Calculated properties

Cd$_{5}$ZnS$_{4}$Se$_{2}$ (P3m1)
functional: DFT (r2SCAN)
a-axis lattice constant: 4.155 Å
unit cell dimension c: 20.52 Å

CuAl$_{2}$O$_{4}$ (copper aluminate) (I4$_{1}$/amd), Be incorporated on the Al sublattice, 1 out of 8
functional: DFT-PBEsol
a-axis lattice constant: 5.699 Å
unit cell dimension c: 7.957 Å
mean distance between the dopant and its 6 nearest neighbours: 1.875 Å
volume change per atom: -2.002 %

ordered Hg$_{0.25}$Zn$_{0.75}$Se (Pmn2$_{1}$), Bi incorporated on the Hg sublattice, 1 out of 4
functional: DFT (r2SCAN)
a-axis lattice constant: 8.235 Å
unit cell dimension b: 7.140 Å
unit cell dimension c: 6.740 Å
mean distance between the dopant and its 4 nearest neighbours: 2.898 Å
volume change per atom: 2.127 %

β-indium monoselenide, Lu incorporated on the In sublattice, 1 out of 16
functional: rev-vdW-DF2
a-axis lattice constant: 4.080 Å
unit cell dimension c: 16.78 Å
mean distance between the dopant and its 4 nearest neighbours: 2.766 Å
volume change per atom: 0.143 %

HfZrNb2S8 (C2/m)
functional: r2SCAN+D3(BJ)
a-axis lattice constant: 24.20 Å
unit cell dimension b: 3.513 Å
unit cell dimension c: 6.095 Å

KNa2NiO2 (I4/mmm), Fe substituting for Ni, 1 in 5
functional: DFT (r2SCAN)
remark: doubtful: the cells may be in different spin or electronic states, so their differences needn't come from the stated change
a-axis lattice constant: 4.639 Å
unit cell dimension c: 9.092 Å
mean distance between the dopant and its 2 nearest neighbours: 1.772 Å
volume change per atom: 1.202 %

ordered PbS$_{0.625}$Se$_{0.375}$ (Cm), Sb incorporated on the Se sublattice (site 3 of 3), 16.7% Sb doping
functional: DFT (r2SCAN)
a-axis lattice constant: 18.67 Å
unit cell dimension b: 4.281 Å
unit cell dimension c: 14.22 Å
mean distance between the dopant and its 6 nearest neighbours: 3.087 Å
volume change per atom: 0.387 %

ordered PbSe$_{0.5}$Te$_{0.5}$ (C2/m), Al incorporated on the Pb sublattice (site 2 of 2), 1 out of 18
functional: DFT (r2SCAN)
remark: doubtful: the cells may differ in a second way, such as a distortion that only some of them made, so their differences needn't come from the stated change
a-axis lattice constant: 7.691 Å
unit cell dimension b: 13.66 Å
unit cell dimension c: 7.873 Å
mean distance between the dopant and its 6 nearest neighbours: 2.944 Å
volume change per atom: 0.326 %

Be-Hf compound Be$_{2}$Hf (P6/mmm), Ti incorporated on the Hf sublattice, 1 out of 12
functional: DFT (r2SCAN)
a-axis lattice constant: 3.777 Å
unit cell dimension c: 3.141 Å
mean distance between the dopant and its 12 nearest neighbours: 2.637 Å
volume change per atom: -0.997 %

AlBNP (Pmc2$_{1}$), C incorporated on the N sublattice, 1 out of 8
functional: DFT (r2SCAN)
a-axis lattice constant: 3.203 Å
unit cell dimension b: 5.778 Å
unit cell dimension c: 5.031 Å
mean distance between the dopant and its 2 nearest neighbours: 1.609 Å
volume change per atom: 0.550 %

Sr-Pt-Al compound SrPtAl$_{6}$ (P4/mmm)
functional: DFT (r2SCAN)
a-axis lattice constant: 4.330 Å
unit cell dimension c: 8.514 Å
ρ: 4.625 g/cm³
⟨d$_{NN}$⟩: 2.669 Å
average distance from Pt to its 8 nearest neighbors: 2.571 Å

Sc-Au compound ScAu$_{5}$ (P$\bar{6}$2m), Cd incorporated on the Au sublattice (next to 10 Au and 2 Sc), 1 out of 30
functional: DFT (r2SCAN)
a-axis lattice constant: 5.031 Å
unit cell dimension c: 4.907 Å
mean distance between the dopant and its 12 nearest neighbours: 2.952 Å
volume change per atom: 0.404 %

Hf$_{4}$Co$_{7}$Ge$_{6}$ (hafnium cobalt germanide) (Im$\bar{3}$m), Ni incorporated on the Co sublattice (6-fold site), 14.3% Ni doping
functional: DFT (r2SCAN)
a-axis lattice constant: 7.802 Å
mean distance between the dopant and its 6 nearest neighbours: 2.509 Å
volume change per atom: 0.877 %

Ba-Ag compound Ba$_{3}$Ag$_{8}$ (Immm), Pd incorporated on the Ag sublattice (site 3 of 4), 6.25% Pd doping
functional: DFT (r2SCAN)
a-axis lattice constant: 4.511 Å
unit cell dimension b: 4.797 Å
unit cell dimension c: 27.92 Å
mean distance between the dopant and its 3 nearest neighbours: 2.687 Å
volume change per atom: -1.064 %

beta-gallium nitride, Co incorporated on the Ga sublattice, 1 out of 16
functional: DFT (r2SCAN)
a-axis lattice constant: 4.497 Å
mean distance between the dopant and its 4 nearest neighbours: 1.946 Å
volume change per atom: -0.080 %

trirutile Ta$_{2}$VO$_{6}$, In incorporated on the vanadium sublattice, 1 out of 4
functional: DFT (r2SCAN)
remark: not the ground state
a-axis lattice constant: 4.784 Å
unit cell dimension c: 9.202 Å
mean distance between the dopant and its 6 nearest neighbours: 2.153 Å
volume change per atom: 1.500 %

Ga$_{3}$N$_{2}$As (P6$_{3}$mc)
functional: DFT (r2SCAN)
a-axis lattice constant: 3.435 Å
unit cell dimension c: 17.25 Å

InSiTe$_{3}$ (P$\bar{3}$1m)
functional: r2SCAN+D3(BJ)
a-axis lattice constant: 7.081 Å
unit cell dimension c: 7.222 Å

MnV2ZrO6 (R3), Ni substituting for V (site 1 of 2), 1 in 8
functional: DFT (r2SCAN)
a-axis lattice constant: 5.204 Å
unit cell dimension c: 13.92 Å
mean distance between the dopant and its 6 nearest neighbours: 2.073 Å
volume change per atom: -0.653 %

TaSiC$_{2}$ (P1)
functional: DFT (r2SCAN)
a-axis lattice constant: 3.252 Å
unit cell dimension b: 5.759 Å
unit cell dimension c: 5.931 Å
ρ: 8.239 g/cm³
⟨d$_{NN}$⟩: 1.932 Å
average distance from Ta to its 5 nearest neighbors: 2.182 Å

Ta-Fe-Rh compound Ta$_{4}$FeRh, (101)-oriented film, approximately 8 Å thick
functional: DFT-PBEsol
a-axis lattice constant: 6.122 Å
unit cell dimension b: 7.974 Å
⟨d$_{NN}$⟩: 2.480 Å
z$_{max}$ − z$_{min}$ of the atomic positions: 6.284 Å

Ba-Mg-Au compound Ba$_{5}$Mg$_{4}$Au$_{4}$ (P$\bar{1}$)
functional: DFT-PBEsol
a-axis lattice constant: 4.706 Å
unit cell dimension b: 9.319 Å
unit cell dimension c: 9.320 Å

BiSb$_{3}$Te$_{3}$ (C2/m), Cl incorporated on the Te sublattice (next to 3 Bi and 3 Sb), 1 out of 18
functional: r2SCAN+D3(BJ)
a-axis lattice constant: 7.471 Å
unit cell dimension b: 4.386 Å
unit cell dimension c: 28.09 Å
mean distance between the dopant and its 6 nearest neighbours: 3.237 Å
volume change per atom: -0.227 %

FeNi$_{2}$GeO$_{6}$ (R3)
functional: DFT (r2SCAN)
a-axis lattice constant: 4.942 Å
unit cell dimension c: 13.51 Å